Simulation summary

Q: What does PBE+D3 give for InSr₂TlZn₄ (R3̄m)?
A: The heat of formation is -0.19 eV atom⁻¹.

Q: What does AM05 give for GeMn₃ (Pm3̄m) (remark: doubtful: it includes the strain energy of another functional's geometry)?
A: The heat of formation is -0.02 eV atom⁻¹.

Q: What does DFT (LDA) give for gallium monosulfide (Fm3̄m)?
A: The heat of formation is -0.57 eV atom⁻¹.
In the lab, GaS (P63/mmc) shows a formation enthalpy of -46.4 kcal/mol (298 K, combustion calorimetry).

Task: estimate the DFT-PBEsol result for BaO₆SrZr₂ (I4̄2m) (remark: doubtful: it includes the strain energy of another functional's geometry).
Answer: heat of formation -3.39 eV atom⁻¹

Q: What does DFT-PBE give for C₆Si₅Ti (P31m)?
A: The heat of formation is -0.20 eV atom⁻¹.

Task: estimate the PET-MAD-S 1.6 (machine-learned potential) result for Y2F3Cl3 (P-6m2).
Answer: heat of formation -3.14 eV atom⁻¹

Q: What does revPBE give for PbGe2Si7 (R3m) (remark: doubtful: it includes the strain energy of another functional's geometry)?
A: The heat of formation is 0.17 eV atom⁻¹.

Task: estimate the DFT-PBEsol result for NSn₆ (P3̄1c) (remark: doubtful: it includes the strain energy of another functional's geometry).
Answer: heat of formation 0.14 eV atom⁻¹

Task: estimate the WC result for filled skutterudite CaOs₄Sb₁₂ (remark: doubtful: it includes the strain energy of another functional's geometry).
Answer: heat of formation -0.06 eV atom⁻¹

Q: What does r2SCAN+D3(BJ)-ATM give for HfO₆SiSr₂ (Fm3̄m)?
A: The heat of formation is -3.44 eV atom⁻¹.

Q: What does MS2 give for Ge₃MoSi₃W₂ (I4mm) (remark: doubtful: it includes the strain energy of another functional's geometry)?
A: The heat of formation is -0.18 eV atom⁻¹.

Task: estimate the DFT-r2SCAN result for ordered Sn₀.₂₅Ge₀.₇₅Te (Pm) (remark: doubtful: it includes the strain energy of another functional's geometry).
Answer: heat of formation -0.05 eV atom⁻¹

Q: What does rSCAN give for Ni3InN (Pm-3m) (remark: doubtful: it includes the strain energy of another functional's geometry)?
A: The heat of formation is -0.13 eV atom⁻¹.

Task: estimate the PBE+U result for C₂EuPrPt₈ (P6/mmm).
Answer: heat of formation -0.25 eV atom⁻¹

Task: estimate the DFT-r2SCAN result for In2ScAlO6 (P-6m2) (remark: doubtful: it includes the strain energy of another functional's geometry).
Answer: heat of formation -2.67 eV atom⁻¹

Task: estimate the DFT (LDA) result for LaTiO2Se (P4/mmm) (remark: doubtful: it includes the strain energy of another functional's geometry).
Answer: heat of formation -2.52 eV atom⁻¹